DFT results

| compound | space group | case | functional | Seebeck coefficient with 10¹⁹ electrons per cm³ at 600 K by AMSET [μV/K] | peak power factor with electrons at 600 K by AMSET [μW/(cm K²)] | peak power factor with electrons at 600 K by AMSET along the best axis [μW/(cm K²)] | ratio of the best axis's peak power factor with electrons at 600 K by AMSET to the worst axis's at that doping | peak figure of merit with electrons at 600 K for an assumed lattice |
|---|---|---|---|---|---|---|---|---|
| Mg3 Te4 Zn1 | I-42m | temperature: 600, bands: hse06, carriers: electrons, doping: 19 | AMSET without the carriers' screening of phonons (r2SCAN's bands fitted to HSE06's, with spin-orbit coupling) | -179 | 3.8 | 4.1 | 1.2 | 0.20 |